Calculated properties

## Ag₂CuNTe₄ [No. 113]
r2SCAN results
density of states within about 0.4 eV of the Fermi level: 0.481 states/eV per atom

## Ge₂As₂Te₅ [No. 164], vanadium substitutional on Ge, on 1 of 8 sublattice sites
HSE06 results
remark: doubtful: it includes the strain energy of another functional's geometry
substitution energy: -1.7 eV

## MoPt₅Cu₄ [No. 123], (1 1 0) slab, 7.8 Å thin film
r2SCAN results
density of states within about 0.2 eV of the Fermi level: 0.696 states/eV per atom

## Ni₄Ag₃In₃ [No. 164], neutral In on the Ag site (11-fold site), 30-atom cell, μi = μi(pure element)
PBEsol results
defect formation energy: -0.7 eV